DFT results

compound, symmetry, theory, "band centre from the valence band top (filled shells, S 3p) [eV]"
CsLiPuS3, No. 11, r²SCAN+rVV10, -1.80